Q: What does HSE06 give for GeSi9 [R3m, #160] (at the lattice parameters of SnSi9)?
A: The calculated smallest direct gap is 1.868 eV.

Task: estimate the PBE result for GaAl2 [I4/mmm] (-0.8% uniaxial strain along [100]) (remark: doubtful: the k-mesh, or the interpolation on it, may be too coarse).
Answer: density of states within about 0.2 eV of the Fermi level 0.341 states/eV per atom and mean Fermi velocity 13.31 10⁵ m/s

Q: What does PBEsol give for Ta3CP2 [R32, #155]?
A: The density of states within about 0.2 eV of the Fermi level is 0.667 states/eV per atom, the shear modulus (Hill average) is 108.2 GPa, the Young's modulus (Hill average) is 281.3 GPa, the elastic constant C11 is 325.2 GPa, the elastic constant C12 is 174.9 GPa and the elastic constant C13 is 170.3 GPa.

Q: What does PBE give for LuNaSSe [I41md] (+1% uniaxial strain along [110])?
A: The mean electron effective mass is 0.38 electron masses.

Q: What does HSE06 give for SrAg2ZrTe4 [Cmm2, #35]?
A: The calculated smallest direct gap is 2.079 eV.

Task: estimate the PBE result for rock-salt NbC.
Answer: density of states within about 0.2 eV of the Fermi level 0.372 states/eV per atom and mean Fermi velocity 8.018 10⁵ m/s

Task: estimate the PBE result for Mg2TiGeO6 [R3] (+0.5% biaxial strain in the (0001) plane).
Answer: strain normal to the (0001) plane -0.304 %

Q: What does PBE+D3(BJ) give for SnPtS2Se2 [Pm, #6] (remark: doubtful: the gap is so narrow that the bands may be inverted)?
A: The mean electron effective mass is 0.63 electron masses.

Q: What does PBEsol give for Nb8Ni2SnSi [P422, #89]?
A: The density of states within about 0.4 eV of the Fermi level is 0.865 states/eV per atom.

Task: estimate the PBEsol result for Au5Ga [R32, #155].
Answer: volume 16.8 Å³ per atom

Q: What does GW (G₀W₀@PBE) give for RuSe2 [Pnnm] (-1.6% uniaxial strain along [010])?
A: The calculated smallest direct gap is 1.186 eV.

Q: What does PBEsol give for rhombohedral Sb [R-3m] (+2.4% biaxial strain in the (0001) plane, other dimensions held)?
A: The mean distance to the nearest neighbour is 2.963 Å, the shortest distance from Sb to its first shell of neighbours is 2.963 Å and the longest distance from Sb to its first shell of neighbours is 3.361 Å.

Q: What does GFN1-xTB (tight binding) give for Ga8P7As [R3, #146] ((0001) in-plane biaxial strain of +2%)?
A: The energy relative to the unstrained cell is 5.930 meV/atom and the mean in-plane stress, positive in tension is 2.162 GPa.

Task: estimate the PBEsol result for HfZrNiAl [F-43m, #216].
Answer: density of states within about 0.2 eV of the Fermi level 1.677 states/eV per atom and mean Fermi velocity 2.065 10⁵ m/s

Q: What does PBE give for Sr2TiSnO6 [P4/mmm, #123]?
A: The formation energy is -2.58 eV per atom.

Task: estimate the MACE-MPA-0+D3(BJ) (machine-learned potential) result for ScIn2GaO6 [R3, #146].
Answer: lowest optical phonon at the zone centre (negative if imaginary) 131.6 cm⁻¹